Simulation summary

Formula	Space group	Functional	Total magnetic moment per atom [Bohr magnetons per atom]
MoS2Sn2	P-6m2, No. 187	r²SCAN+rVV10	0.00